First-principles data

Compound	Space group	Case	Method	Remark	Si-29 contact hyperfine constant [MHz]	Axial component b of the ²⁹Si hyperfine tensor (A∥ = a + 2b) [MHz]
3C-SiC	F-43m	Zn on Si's site, 3C polytype, charge -1, spin 1/2, about C3v symmetry, nucleus: Si with 4 C at 1.84 to 1.90 Å, 4.93 Å from the atom with the most spin, mean of 3 alike	DD-PBE0 on HSE06 geometries	the isotropic part lacks core polarization	-3.06	-1.48
diamond cubic Si	Fd-3m	Au on Si's site next to Sb on Si's site, charge -1, spin 1/2, about Cs symmetry, nucleus: Si with 3 Si at 2.32 to 2.37 Å and 1 Au at 2.37 Å, 2.37 Å from the atom with the most spin, mean of 2 alike	DD-PBE0 on HSE06 geometries	the isotropic part lacks core polarization	-91.5	-20.1